Calculated properties

Q: What does vdW-DF-cx give for a two-dimensional (2D) nanosheet of WMoS3Se in C2/m, No. 12 (2-layer slab)?
A: The ionization potential is 5.70 eV.

Q: What does r2SCAN+D3(BJ) give for a neutral Al vacancy in Ga3AlSe2S2 in P3m1 (32-atom cell, from the pure elements)?
A: The formation energy E_f is 3.35 eV.

Task: estimate the HSE06 result for the RuCo4Ni3(1 1 0) surface in Pmm2, No. 25 (6.1 Å thick).
Answer: DOS within ~0.2 eV of EF 0.209 states/eV per atom, spin polarisation of the electronic states near the Fermi level -3.56 % and largest atomic spin magnetic moment 2.244 μ_B

Task: estimate the r2SCAN+D3(BJ) result for a two-dimensional (2D) nanosheet of HfZr2TiS8.
Answer: electron affinity (EA) 5.61 eV

Q: What does PBEsol give for Ba3Sr3Sn2PbGe3 in C2, No. 5?
A: The DOS within ~0.4 eV of EF is 0.444 states/eV per atom and the enthalpy of mixing ΔH_mix from the Amm2 end members BaSrSnGe and BaSrPbGe is 0.225 meV per atom.

Task: estimate the PBEsol result for S substituting for C (next to 4 Mo and 2 W) in WMoC2 in Imm2 (1 in 16).
Answer: energy of substitution 0.19 eV

Q: What does PBEsol+DMFT give for the Co_{Be} defect in zinc blende BeTe (1-in-16 replacement)?
A: The maximum long-time d-shell magnetic moment in the paramagnetic phase is 2.820 μ_B and the maximum equal-time d-shell moment is 2.863 μ_B.

Task: estimate the r2SCAN result for La2Pt2Au in P4/mbm.
Answer: a-axis length 7.830 angstrom and lattice constant c 3.904 angstrom

Task: estimate the r2SCAN result for the Ni2GeSi(0 0 1) surface in P21/m, No. 11 (17.0 Å thick).
Answer: DOS within ~0.2 eV of EF 0.325 states/eV per atom

Q: What does vdW-DF3-opt2 give for ScNbC2 in P63/mmc, No. 194 (remark: doubtful: it includes the strain energy of another functional's geometry)?
A: The ΔEf is -0.65 eV/atom.

Q: What does r2SCAN give for the N_{O} defect (site 5 of 6) in Sr4Hf3TiO12 in P-1, No. 2 (1-in-24 replacement) (remark: doubtful: it includes the strain energy of another functional's geometry)?
A: The energy of substitution is 5.61 eV.

Task: estimate the HSE06 result for the neutral V_{Sr} defect in SrCa2TeO6 in R-3, No. 148 (40-atom cell, chemical potentials of the pure elements) (remark: doubtful: it includes the strain energy of another functional's geometry).
Answer: formation energy E_f 9.07 eV

Q: What does TM give for K2TaBr4I2 in I4/mmm, No. 139?
A: The calculated Eg is 0.00 eV.

Task: estimate the DSH result for Mg2Pb2Se3Te in P1.
Answer: calculated maximum gap around the Fermi energy 1.462 eV and calculated electronic gap between occupied and empty levels 1.462 eV

Q: What does HSE06 give for the InGa3N3As(0 1 0) surface in Cm, No. 8 (8.7 Å thick) (remark: doubtful: it includes the strain energy of another functional's geometry)?
A: The surface energy γ is 0.39 J m⁻².

Q: What does r2SCAN give for HgIn2PbI3Cl in Cm, No. 8?
A: The mean atomic volume is 36.3 Å^3/atom.